| Crystal | Case | Theory | Remark | NQCC C_Q for Ga-71 [MHz] |
|---|---|---|---|---|
| amorphous InGaZnO<sub>4</sub> (a-InGaZnO<sub>4</sub>) | Ga atom (bonded to 4 O at 1.77 to 1.89 Å), pristine, quenched model 8 | LAK on r2SCAN geometries | such values missed their lab check; a learned potential made the glass | -27.7 |